Calculated properties

Q: What does DFT-PBEsol give for the (201) face of SrLaAlGeO6 (P4mm)?
A: The specific surface energy is 1.42 J/m^2.

Task: estimate the DFT (r2SCAN) result for the (10-10) face of MnCr2N3 (P6322).
Answer: specific surface energy 2.39 J/m^2

Q: What does DFT (r2SCAN) give for the (001) face of Hf26N35 (C2/m)?
A: The specific surface energy is 1.38 J/m^2.

Task: estimate the DFT (r2SCAN) result for the (110) face of Li3CuGa4S8 (P-4).
Answer: specific surface energy 0.57 J/m^2

Task: estimate the DFT (r2SCAN) result for the (10-1) face of NbMoO4 (P2/c).
Answer: specific surface energy 1.42 J/m^2

Task: estimate the DFT (r2SCAN) result for the (102) surface of CuScS2 (C2/m).
Answer: specific surface energy 0.44 J/m^2

Q: What does DFT (r2SCAN) give for the (331) face of Mg26AlSbSe26 (F-43m) (remark: may be polar)?
A: The specific surface energy is 0.66 J/m^2.

Task: estimate the DFT (r2SCAN) result for the (11-23) face of ScTaFe4 (P-6m2).
Answer: specific surface energy 2.58 J/m^2